B bound to the Nb vacancy in niobium silicide (NbSi2) (P6_222, #180) was studied in RPBE on rescaled r2SCAN geometries (remark: not checked against measurements), where its log10 of the vacancy-to-host-atom ratio at which half of the boron is trapped at 100 °C equals -8.0, its log10 of the vacancy-to-host-atom ratio at which half of the boron is trapped at 400 °C equals -4.9 and its log10 of the vacancy-to-host-atom ratio at which half of the boron is trapped at 800 °C equals -3.5. A H–vacancy defect pair (H_i–V_Be) in wurtzite BeO (P6_3mc, #186) (charge 0, C1 symmetry, local vibrational mode: the only one, mainly a stretch of O-H) was studied in r2SCAN meta-GGA (remark: a nearby empty level may soften the modes too much), where its H→D isotope shift of the defect's harmonic vibrational frequency equals -915.2 cm-1, its ratio of harmonic wavenumbers before and after replacing the H atom in the defect with deuterium equals 1.374 and its Δω_harm (¹⁶O → ¹⁸O at an O site 0.99 Å from the defect H) equals -10.7 cm-1. Within harmonic transition-state theory on RPBE//rev-vdW-DF2, the surface reaction MoO2Br2_ads → MoOBr2_ads + O_ads on Mo(321) with 10.8 × 10¹⁴ cm⁻² of preadsorbed H (in-plane cell area 1.11 nm²) (remark: it may split as it lands; a ligand has nearly left the adsorbed molecule; may be too fast, as any rise to the separated fragments isn't counted; further bonds break past the saddle) is found to have a log10 of the forward rate coefficient in s⁻¹ at 200 °C of 7.5, a log10 of the forward rate coefficient in s⁻¹ at 300 °C of 8.4 and a log10 of the forward rate coefficient in s⁻¹ at 400 °C of 9.0. Within r2SCAN molecular dynamics, the recoil ejection of MgF from the surface of fluorinated MgO(111), with 13.1 bridging F per nm² (kick along the outward surface normal applied to MgF as a unit, bridging ligands included, 3 Mg-O, 2 Mg-F and 2 F-Mg surface bonds, Mg 0.96 Å beneath the topmost atom, 0.91 nm² supercell, T = 0 K) (remark: not checked against measurements; it probably comes clear as an ion, and the cost of making it neutral is counted) is found to have an estimated asymptotic outward kinetic energy of MgF for an initial recoil energy of 14.01 eV of 0.20 eV. gaseous Se(NH2)(NEt2) (name: amido(diethylamido)selenium) was studied in r2SCAN-D4//ωB97X-D3(BJ) (remark: not checked against measurements), where its ionization energy without geometry relaxation equals 8.15 eV. an interstitial Ni impurity in hydrogenated silicon carbonitride dielectric (amorphous SiCN:H, [H] = 21 at.%) (q = -1, midgap Fermi level, mean over the most stable site in each supercell) was studied in DD-PBE0 on r2SCAN geometries (remark: not checked against measurements; the glass is a bond-switching model; the guest binds to a flaw of the glass in some cells; the glass settled further in some cells), where its solution energy relative to an isolated Ni atom equals -2.83 eV. Within HSE06 hybrid DFT, a Nb-on-Zn substitution in ordered Mg0.25Zn0.75Se (P-43m, #215) (atomically ordered alloy) (remark: a charge may not be stable) is found to have an upper limit of the stable charge-state range of 3 e. Within HSE06 hybrid DFT, a Mn-on-La substitution in hexagonal La2O3 (P-3m1, #164) (charge +1, spin 3/2, about Cs symmetry, nucleus: Mn with 4 O at 1.76 to 1.83 Å, part of the defect and with the most spin) (remark: not checked against measurements; this charge is never the stable one) is found to have a ⁵⁵Mn NQCC (eQV_zz/h) of 71.7 MHz and a η_EFG of 0.66. O substituting for Sb at the Ga core of a 30° Shockley partial in gallium antimonide (GaSb) (F-43m, #216) (Burgers vector 1/6⟨112⟩, line along ⟨110⟩, glide plane (111), core structure: glide set, with its core atoms paired along the line, one defect per 17.3 Å of line) was studied in r2SCAN meta-GGA (remark: not checked against measurements), where its ε(+1/-1) − E_VBM in the bulk equals 0.17 eV. Within detailed balance with unit sticking on optB88-vdW//rev-vdW-DF2, AlH2(CH3) at Al-terminated ZrAl3(110) (D0₂₃ phase) (remark: the same calculation in rev-vdW-DF2 missed its lab check on binding energies) is found to have a log10 of the thermal desorption rate constant k_des in s⁻¹ at 200 °C of -4.6, a log10 of the thermal desorption rate constant k_des in s⁻¹ at 300 °C of -0.8 and a log10 of the thermal desorption rate constant k_des in s⁻¹ at 400 °C of 1.9. the conversion of adsorbed HCHO to adsorbed HCO plus adsorbed hydrogen on Ru(0001) covered beforehand by 1.3 DMBD per nm² (1.59 nm² cell, dmbd: 2,3-dimethylbutadiene) was studied in harmonic transition-state theory on r2SCAN+rVV10//rev-vdW-DF2 (remark: the same calculation in rev-vdW-DF2 missed its lab check on clean surfaces' barriers; an adsorbed state may be short-lived), where its lg(k_rev/s⁻¹) at 300 °C, site-normalised, unit coverages equals 8.9. An Os-on-Al substitution in corundum (Al2O3) (charge +2, spin 3/2, about C3 symmetry, nucleus: Os with 6 O at 1.91 to 1.96 Å, part of the defect and with the most spin) was studied in HSE06 hybrid DFT (remark: transition-metal guests' couplings missed their lab check; the orbital term is left out, and may be large; the isotropic part lacks core polarization; in a test radical the isotropic part was over 25% off the all-electron value), where its dipolar hyperfine coupling constant T of ¹⁸⁹Os (A∥ = A_iso + 2T) equals 0.82 MHz.